- platinum dialuminide (Fm3̄m), fluorite-type structure, uniaxial strain normal to (111), lateral lattice fixed: PBEsol (remark: not checked against measurements) ideal strength in uniaxial strain (first peak of the true stress) 21.6 GPa, engineering tensile strain at the peak stress 21 %